Calculated properties

Calculations on gold on the platinum site (site 1 of 3) in La2Pt4Al3Si (space group P-4m2) (1 in 16) with r²SCAN yield a density of states within about 0.4 eV of the Fermi level of 0.551 states/eV per atom.
With SOGGA, we obtain for tungsten on the zirconium site in ZrPdAg (space group P4/nmm) (1 in 8) a density of states within about 0.4 eV of the Fermi level of 0.499 states/eV per atom.
With HSE06, we obtain for Sb substituting for Zr (6-fold site) in hexagonal ZrO (space group P-62m) (5.56% Sb) a density of states within about 0.4 eV of the Fermi level of 0.081 states/eV per atom.
Calculations on C substituting for N (4-fold site) in LaZrTaN3 (space group P21/m) (1 in 12) with r²SCAN yield a density of states within about 0.4 eV of the Fermi level of 0.328 states/eV per atom.
With HSE06, we obtain for Sc2ZrCo3 (space group P4/mmm) a density of states within about 0.4 eV of the Fermi level of 0.381 states/eV per atom, a spin polarisation near the Fermi level of 15.95 % and a largest spin moment on one atom of 1.559 μB.
Calculations on La4Au3Ag (space group Pm) with HSE06 yield a density of states within about 0.4 eV of the Fermi level of 0.673 states/eV per atom.
With optB88-vdW, we obtain for tin on the polonium site in La4PoTe3 (space group Pm-3m) (1 in 4) a density of states within about 0.4 eV of the Fermi level of 0.756 states/eV per atom.
With HSE06, we obtain for tin on the aluminum site (site 1 of 6) in RhCu3Al6 (space group P3m1) (1 in 18) a density of states within about 0.4 eV of the Fermi level of 0.175 states/eV per atom.
With PBEsol, we obtain for ZrTi6Sb6 (space group P6/mmm) a density of states within about 0.4 eV of the Fermi level of 0.609 states/eV per atom.
Calculations on YAl (space group Pm-3m) with rSCAN yield a density of states within about 0.4 eV of the Fermi level of 0.394 states/eV per atom.
With PBEsol, we obtain for lithium on the gold site in Ti4AuC2As (space group P-6m2) (1 in 4) a density of states within about 0.4 eV of the Fermi level of 0.652 states/eV per atom.
With MS-B86bl, we obtain for Sr2Pd4Ga3Al (space group P-4m2) a density of states within about 0.4 eV of the Fermi level of 0.511 states/eV per atom.
Calculations on a neutral Ni vacancy (site 1 of 4) in La3YNi8 (space group Cm) (36-atom cell) with HSEsol yield a density of states within about 0.4 eV of the Fermi level of 0.440 states/eV per atom.
Calculations on Si substituting for Al (site 1 of 4) in SrLa3Al8 (space group P3m1) (1 in 24) with PBEsol yield a density of states within about 0.4 eV of the Fermi level of 0.591 states/eV per atom.
Calculations on Zr6Co6LiNi2 (space group Immm) with r²SCAN yield a density of states within about 0.4 eV of the Fermi level of 0.937 states/eV per atom and an energy of mixing from Zr2Co2Li and Zr2Co2Ni in the Immm structure of -1.309 meV/atom.
Calculations on silver on the platinum site in FrPtF6 (space group R-3m) (1 in 4) with mBEEF yield a density of states within about 0.4 eV of the Fermi level of 0.752 states/eV per atom.